Calculated properties

LaNi3Si2 in P63/mmc, #194 / r2SCAN meta-GGA / number of electrons in occupied 3p states per Si atom 3.1 / occupied Si 3p band center relative to the Fermi level -3.57 eV
Hf6Sn2B in P-62m, #189 / r2SCAN meta-GGA / number of electrons in occupied 5d states per Hf atom 3.0 / occupied Hf 5d band center relative to the Fermi level -1.71 eV / number of electrons in occupied 2p states per B atom 2.6 / occupied B 2p band center relative to the Fermi level -2.55 eV / number of electrons in occupied 5s states per Sn atom 1.2 / occupied Sn 5s band center relative to the Fermi level -8.09 eV
Ac2NCl3 in Ibam, #72 / r2SCAN+rVV10 / number of electrons in occupied 3p states per Cl atom 5.3 / barycentre of the filled part of the Cl 3p band referenced to the valence band edge E_v -3.25 eV
Bi2Ge3Te6 in R3m, #160 / r2SCAN+rVV10 / number of electrons in occupied 6s states per Bi atom 2.0 / occupied Bi 6s band center relative to the Fermi level -11.83 eV / number of electrons in occupied 6p states per Bi atom 2.7 / number of electrons in occupied 4s states per Ge atom 1.8 / occupied Ge 4s band center relative to the Fermi level -7.89 eV / number of electrons in occupied 4p states per Ge atom 2.3
C8H20N4P2S2 in P21/c / r2SCAN+rVV10 / number of electrons in occupied 2p states per N atom 3.5 / barycentre of the filled part of the N 2p band referenced to the valence band edge E_v -5.16 eV / number of electrons in occupied 3p states per S atom 4.7 / barycentre of the filled part of the S 3p band referenced to the valence band edge E_v -1.47 eV
CaLaFe2O6 in P21/m / r2SCAN+U / number of electrons in occupied 2p states per O atom 5.0 / occupied O 2p band center relative to the Fermi level -2.88 eV
ScCuGa in Pnma, #62 / r2SCAN meta-GGA / number of electrons in occupied 3d states per Sc atom 1.8 / occupied Sc 3d band center relative to the Fermi level -1.94 eV / number of electrons in occupied 3d states per Cu atom 9.6 / occupied Cu 3d band center relative to the Fermi level -3.45 eV / number of electrons in occupied 4s states per Ga atom 1.3 / occupied Ga 4s band center relative to the Fermi level -6.69 eV
CsTlSiTe3 in C2/m / r2SCAN+rVV10 / number of electrons in occupied 5p states per Cs atom 6.0 / barycentre of the filled part of the Cs 5p band referenced to the valence band edge E_v -8.17 eV / number of electrons in occupied 6s states per Tl atom 1.9 / barycentre of the filled part of the Tl 6s band referenced to the valence band edge E_v -4.38 eV / number of electrons in occupied 6p states per Tl atom 1.1 / number of electrons in occupied 3p states per Si atom 2.5
Ti6CoAs2 in P-62m, #189 / r2SCAN meta-GGA / number of electrons in occupied 3d states per Ti atom 3.0 / occupied Ti 3d band center relative to the Fermi level -1.61 eV / number of electrons in occupied 3d states per Co atom 7.9 / occupied Co 3d band center relative to the Fermi level -2.28 eV / number of electrons in occupied 4s states per As atom 1.5 / occupied As 4s band center relative to the Fermi level -11.98 eV
Gd4OsCl4 in C2/c, #15 / r2SCAN+rVV10 / number of electrons in occupied 3p states per Cl atom 5.4 / barycentre of the filled part of the Cl 3p band referenced to the valence band edge E_v -6.24 eV
SrMnF5 in C2/c, #15 / r2SCAN+U / number of electrons in occupied 3d states per Mn atom 4.8 / barycentre of the filled part of the Mn 3d band referenced to the valence band edge E_v -3.48 eV / number of electrons in occupied 2p states per F atom 5.7 / barycentre of the filled part of the F 2p band referenced to the valence band edge E_v -3.57 eV
Sr2RhCu3 in Fmmm / r2SCAN meta-GGA / number of electrons in occupied 4d states per Rh atom 8.9 / occupied Rh 4d band center relative to the Fermi level -1.79 eV / number of electrons in occupied 3d states per Cu atom 9.8 / occupied Cu 3d band center relative to the Fermi level -2.95 eV
lithium orthoniobate (Li3NbO4) in C2/m, #12 / r2SCAN meta-GGA / number of electrons in occupied 4d states per Nb atom 2.6 / barycentre of the filled part of the Nb 4d band referenced to the valence band edge E_v -3.71 eV / number of electrons in occupied 2p states per O atom 5.1 / barycentre of the filled part of the O 2p band referenced to the valence band edge E_v -2.00 eV
BaCu2Zn5 in Immm, #71 / r2SCAN meta-GGA / number of electrons in occupied 5p states per Ba atom 6.0 / occupied Ba 5p band center relative to the Fermi level -13.42 eV / number of electrons in occupied 3d states per Cu atom 9.8 / occupied Cu 3d band center relative to the Fermi level -3.29 eV / number of electrons in occupied 3d states per Zn atom 10 / occupied Zn 3d band center relative to the Fermi level -7.34 eV
K2NaInI6 in R3, #146 / r2SCAN+rVV10 / number of electrons in occupied 3p states per K atom 6.0 / barycentre of the filled part of the K 3p band referenced to the valence band edge E_v -12.66 eV / number of electrons in occupied 5s states per In atom 1.0 / barycentre of the filled part of the In 5s band referenced to the valence band edge E_v -5.32 eV / number of electrons in occupied 5p states per In atom 1.7 / number of electrons in occupied 5p states per I atom 5.5
Ba3Rh4Sn16 in I4/mmm, #139 / r2SCAN meta-GGA / number of electrons in occupied 5p states per Sn atom 2.6 / occupied Sn 5p band center relative to the Fermi level -3.08 eV
BaCaGa in C2/m, #12 / r2SCAN meta-GGA / number of electrons in occupied 5p states per Ba atom 6.0 / occupied Ba 5p band center relative to the Fermi level -14.33 eV / number of electrons in occupied 4s states per Ga atom 1.7 / occupied Ga 4s band center relative to the Fermi level -5.71 eV / number of electrons in occupied 4p states per Ga atom 3.0 / occupied Ga 4p band center relative to the Fermi level -1.23 eV
La2RhZn6 in P-3m1, #164 / r2SCAN meta-GGA / number of electrons in occupied 3d states per Zn atom 10 / occupied Zn 3d band center relative to the Fermi level -7.30 eV
K3NpSn2Se6 in C2/m, #12 / r2SCAN+rVV10 / number of electrons in occupied 3p states per K atom 6.0 / occupied K 3p band center relative to the Fermi level -14.10 eV / number of electrons in occupied 6d states per Np atom 2.3 / number of electrons in occupied 5f states per Np atom 3.9 / occupied Np 5f band center relative to the Fermi level -1.25 eV / number of electrons in occupied 5s states per Sn atom 1.8
RbK3P2O7 in C2221, #20 / r2SCAN meta-GGA / number of electrons in occupied 4p states per Rb atom 6.0 / barycentre of the filled part of the Rb 4p band referenced to the valence band edge E_v -8.61 eV / number of electrons in occupied 3p states per K atom 6.0 / barycentre of the filled part of the K 3p band referenced to the valence band edge E_v -11.70 eV / number of electrons in occupied 3p states per P atom 1.1 / barycentre of the filled part of the P 3p band referenced to the valence band edge E_v -4.62 eV
La2NiPt4Si3 in P-4m2 / r2SCAN meta-GGA / number of electrons in occupied 5d states per La atom 2.2 / occupied La 5d band center relative to the Fermi level -2.94 eV / number of electrons in occupied 4f states per La atom 0.2 / occupied La 4f band center relative to the Fermi level -2.28 eV / number of electrons in occupied 3d states per Ni atom 8.9 / occupied Ni 3d band center relative to the Fermi level -1.38 eV
Ti2GaSi3 in Amm2, #38 / r2SCAN meta-GGA / number of electrons in occupied 3d states per Ti atom 3.2 / occupied Ti 3d band center relative to the Fermi level -2.06 eV / number of electrons in occupied 4s states per Ga atom 1.1 / occupied Ga 4s band center relative to the Fermi level -6.90 eV / number of electrons in occupied 4p states per Ga atom 2.2 / occupied Ga 4p band center relative to the Fermi level -4.35 eV
Co2ZnIn5 in P42/m, #84 / r2SCAN meta-GGA / number of electrons in occupied 3d states per Co atom 8.0 / occupied Co 3d band center relative to the Fermi level -1.75 eV / number of electrons in occupied 3d states per Zn atom 10 / occupied Zn 3d band center relative to the Fermi level -7.65 eV / number of electrons in occupied 5s states per In atom 1.2 / occupied In 5s band center relative to the Fermi level -5.72 eV
K3CoRh2Se6 in C2/m / r2SCAN meta-GGA / number of electrons in occupied 4p states per Se atom 4.6 / barycentre of the filled part of the Se 4p band referenced to the valence band edge E_v -2.88 eV
Y4CuSe2S in P2/m, #10 / r2SCAN meta-GGA / number of electrons in occupied 3p states per S atom 4.7 / occupied S 3p band center relative to the Fermi level -5.09 eV
PbAl2Ti2O8 in P-3 / r2SCAN meta-GGA / number of electrons in occupied 6s states per Pb atom 1.9 / barycentre of the filled part of the Pb 6s band referenced to the valence band edge E_v -5.00 eV / number of electrons in occupied 6p states per Pb atom 0.8 / barycentre of the filled part of the Pb 6p band referenced to the valence band edge E_v -2.86 eV / number of electrons in occupied 3p states per Al atom 0.7 / barycentre of the filled part of the Al 3p band referenced to the valence band edge E_v -3.07 eV
Ca2IrZnN in P4/mmm, #123 / r2SCAN meta-GGA / number of electrons in occupied 5d states per Ir atom 7.8 / occupied Ir 5d band center relative to the Fermi level -3.18 eV / number of electrons in occupied 3d states per Zn atom 10 / occupied Zn 3d band center relative to the Fermi level -7.48 eV / number of electrons in occupied 2p states per N atom 4.4 / occupied N 2p band center relative to the Fermi level -5.38 eV
BaZnBiF in P4/nmm, #129 / r2SCAN+rVV10 / number of electrons in occupied 6p states per Bi atom 4.6 / occupied Bi 6p band center relative to the Fermi level -2.30 eV / number of electrons in occupied 2p states per F atom 5.7 / occupied F 2p band center relative to the Fermi level -6.24 eV
C13H14N2O2 in P-1, #2 / r2SCAN+rVV10 / number of electrons in occupied 2p states per C atom 2.7 / barycentre of the filled part of the C 2p band referenced to the valence band edge E_v -5.36 eV / number of electrons in occupied 1s states per H atom 0.7 / barycentre of the filled part of the H 1s band referenced to the valence band edge E_v -5.91 eV / number of electrons in occupied 2p states per O atom 4.6 / barycentre of the filled part of the O 2p band referenced to the valence band edge E_v -4.15 eV
Ba2Cu3O4Br2 in I4/mmm, #139 / r2SCAN+U / number of electrons in occupied 4p states per Br atom 5.7 / barycentre of the filled part of the Br 4p band referenced to the valence band edge E_v -2.74 eV
NiGa2CrO6 in C2/c, #15 / r2SCAN+U / number of electrons in occupied 3d states per Ni atom 8.2 / occupied Ni 3d band center relative to the Fermi level -2.68 eV / number of electrons in occupied 4s states per Ga atom 0.5 / occupied Ga 4s band center relative to the Fermi level -6.54 eV / number of electrons in occupied 4p states per Ga atom 0.7 / occupied Ga 4p band center relative to the Fermi level -4.47 eV
Na3Cm2(BO3)3 in Amm2 / r2SCAN meta-GGA / Cm 6d orbital occupancy per atom 1.1 / occupied Cm 6d band center relative to the VBM -3.77 eV / Cm 5f orbital occupancy per atom 7.1 / occupied Cm 5f band center relative to the VBM -0.96 eV / number of electrons in occupied 2p states per B atom 1.1 / barycentre of the filled part of the B 2p band referenced to the valence band edge E_v -4.93 eV